First-principles data

Al3Rh2Ba (space group Cmcm, no. 63) by DFT (r2SCAN) -> interband ε2 (0.5 eV) 55, interband ε2 (0.75 eV) 55, interband ε2 (1 eV) 34, interband ε2 (1.25 eV) 26, interband ε2 (1.5 eV) 20, interband ε2 (2 eV) 13
Ba3Zn2In3 (space group C2/m) by DFT (r2SCAN) -> mean Bader charge (Ba) 1.17 e, mean Bader charge (Zn) -0.48 e, mean Bader charge (In) -0.85 e
LiLaC2O6 (space group C2/c, no. 15) by DFT (r2SCAN) -> mean Bader basin volume (Li) 3.0 Å³, mean Bader basin volume (La) 17.5 Å³, mean Bader basin volume (C) 3.1 Å³, mean Bader basin volume (O) 14.4 Å³
InLaSr2 (space group P4mm, no. 99) by DFT (r2SCAN) -> permittivity at 633 nm (ε1) -6.8, permittivity at 633 nm (ε2) 12
NdPrO2Br2 (space group P4mm, no. 99) by r²SCAN+rVV10 -> energy of formation -3.20 eV per atom
ZnK2Rb2As2 (space group R-3m, no. 166) by r²SCAN+rVV10 -> mean electron mass 0.27 electron masses
SrCaZnN2 (space group I4mm) by DFT (r2SCAN) -> gap slope with pressure 11.9 meV/GPa, calculated gap slope with log volume -0.91 eV, calculated least direct gap slope with log volume -0.70 eV, hydrostatic bulk modulus 76.9 GPa
Gd2OsIrP2O2 (space group P-4m2) by DFT (r2SCAN) -> absorption of a small sphere in water (400 to 700 nm) 12 μm²/μm³, absorption of a small sphere in water (700 to 1350 nm) 2.1 μm²/μm³
Sc8P3S4 (space group C2/m) by DFT (r2SCAN) -> volume 18.9 Å³ per atom
AlZnCuMg3Y3 (space group P-6, no. 174) by DFT (r2SCAN) -> shear modulus 32.0 GPa, Young's modulus 81.6 GPa, Poisson ratio 0.28, density 4.05 g/cm³, hydrostatic bulk modulus 61.0 GPa, universal anisotropy index 3.5
Fe5CaO7 (space group P21/m, no. 11) by r²SCAN+U -> mean electron mass 3.00 electron masses
Sc5TiAl4 (space group P4/mmm) by DFT (r2SCAN) -> bulk modulus 80 GPa
La2Pd3AgGe4 (space group P-4m2) by DFT (r2SCAN) -> nearest neighbours (Pd–Ge) 2.49 Å, nearest neighbours (Ag–Ge) 2.61 Å, nearest neighbours (La–Ge) 3.33 Å
YLa5N6 (space group C2/m, no. 12) by hybrid DFT (HSE06) -> calculated band gap 0.82 eV
Sr2PH (space group P21/c, no. 14) by DFT (r2SCAN) -> electrons per atom (filled shells, P 3p) 5.0, band centre from the valence band top (filled shells, P 3p) -0.79 eV, electrons per atom (filled shells, H 1s) 1.6, band centre from the valence band top (filled shells, H 1s) -2.96 eV
K3SbTe3 (space group P213, no. 198) by r²SCAN+rVV10 -> band centre from the valence band top (filled shells, Te 5s) -9.68 eV, electrons per atom (filled shells, Te 5p) 4.9, band centre from the valence band top (filled shells, Te 5p) -1.01 eV
Pt2CdNa2O6 (space group C2/m, no. 12) by DFT (r2SCAN) -> electron density of states mass 2.8 m_e, effective density of conduction states at 300 K 1.2e+20 per cm³, distance to the next conduction band 0.38 eV, hole mass 2.6 m_e, hole density of states mass 3.0 m_e, effective density of valence states at 300 K 1.3e+20 per cm³
Ac2AsH2I (space group P-3m1) by r²SCAN shifted to the HSE06 gap -> refractive index at 589 nm (across c) 2.99, refractive index at 589 nm (along c) 2.97
Mo5W2V (space group I4/mmm, no. 139) by DFT (r2SCAN) -> interband ε2 (3 eV) 23, interband ε2 (5 eV) 22
Cd3Cu2Cl8 (space group C2/m, no. 12) by r²SCAN+rVV10 -> mean electron mass 0.35 electron masses
GaRh5Ca2Si2 (space group P4/mbm, no. 127) by DFT (r2SCAN) -> interband ε2 (3 eV) 10, interband ε2 (5 eV) 8.1
PdBi2LiO6 (space group R3, no. 146) by DFT (r2SCAN) -> nearest neighbours (Pd–O) 1.99 Å, nearest neighbours (Li–O) 2.01 Å, nearest neighbours (Bi–O) 2.25 Å
MnScLaGe2 (space group I-4m2, no. 119) by DFT (r2SCAN) -> quadrupole coupling size (Sc) 5.94 MHz, highest NQR line (Sc) 1.27 MHz, field gradient Vzz (Mn) -0.15 ×10²¹ V/m², field gradient's asymmetry (Mn) 0.00, quadrupole coupling size (Mn) 1.18 MHz, highest NQR line (Mn) 0.355 MHz
U2MnRb2S6 (space group C2/m, no. 12) by r²SCAN+rVV10 -> states at Fermi level with spin-orbit coupling 0.21 per eV per atom